Computed values

intermetallic Sc₅Co₄Pd [P4/mmm], (101) facet, thickness t = 9.1 Å | DFT (LDA) | DOS within ~0.2 eV of EF 0.843 states/eV per atom
ZrNiGa [P-62m], Nb substituting for Zr, 1 in 9 | DFT-HSE06 | ΔE_sub 1.02 eV